Calculated properties

VW2Mo5 (I4/mmm), (110) surface, ending in W2Mo2 over VMo3 and, on the other side, ending in VMo3 over W2Mo2 by r2SCAN -> average surface energy 3.16 J m-2, half the trace of the mean surface stress tensor (tensile positive) 3.2 N/m